At the WC level, the (110) surface of SrPtIn4 (Cmcm) (film 13.2 angstroms in thickness) (remark: doubtful: it includes the strain energy of another functional's geometry) shows a specific surface energy of 0.93 J m-2.
At the HSE12 level, the (100) surface of Nb3W3Mo2 (Immm) (film 9.0 angstroms in thickness) shows a workfunction of 4.67 eV.
According to GGA-PBEsol, CsLiMgS2 (I-4m2) has a bulk modulus B of 28 GPa.
According to GGA-PBEsol, Ni8Cu3 (C2/m) has a net magnetization of 0.36 μB/atom.
At the HSE06 level, the (110) surface of Y3ScIr4 (P4/mmm) (film 6.9 angstroms in thickness) (remark: doubtful) shows a N(E) within ~0.2 eV of E_F of 0.387 states/eV per atom.
At the HSE12s level, the (100) surface of CaRuIrSi2 (I-4m2) (film 8.2 angstroms in thickness) (remark: doubtful: it includes the strain energy of another functional's geometry) shows a specific surface energy of 2.13 J m-2.
According to HSE06+D3(BJ), BSe (R-3m) has an onset of the high-absorption region (α ≥ 10/μm) of 4.186 eV, a reflectance (589 nm) of 20.86 %, a 589 nm refractive index of 2.682, an optical extinction coefficient at a wavelength of 589 nm of 0.000, a 193 nm refractive index of 3.803 and an optical extinction coefficient at a wavelength of 193 nm of 1.778.
According to r2SCAN+SOC, HfZr3Mo2Si4 (Amm2) has a N(E) within ~0.4 eV of E_F of 0.355 states/eV per atom and an excess enthalpy over a mechanical mixture of P4/mbm Hf2MoSi2 and P4/mbm Zr2MoSi2 of 0.785 meV atom⁻¹.
According to MACE-MPA-0 (machine-learned potential), Zr2CoNiBi2 (P-4m2) has a bulk modulus B of 132 GPa.
At the r²SCAN level, Mo5Pt4 (I4/mmm) shows a lattice parameter along the a axis of 8.418 Å, a c of 3.889 Å, a theoretical density of 15.19 g/cm^3, a mean nearest-neighbour (NN) spacing of 2.726 Å and a shortest nearest-neighbor distance of 2.698 Å.
According to SG4, Na3GaH6 (Fm-3m) has a hole effective mass (harmonic mean over directions) of 0.774 mₑ, a Voigt–Reuss–Hill shear modulus of 8.22 GPa, a Young's modulus E in the Hill approximation of 22.64 GPa, an elastic stiffness coefficient c11 of 44.29 GPa, an elastic stiffness coefficient c12 of 23.74 GPa and an elastic stiffness coefficient c44 of 7.08 GPa.
At the r²SCAN level, the (100) surface of AuCu8 (I4/mmm) (film 11.6 angstroms in thickness) shows a workfunction of 4.34 eV.